formula, space group, system, method, surface energy per unit area [J/m2]
Rb2MgZn2Se4(010), "C2/m, No. 12", film 4.0 angstroms in thickness, HSE06, 0.4